Calculated properties

Ti5Ge3 (P63/mcm, no. 193) | r2SCAN0 | Ti spin moment: 0.56 Bohr magnetons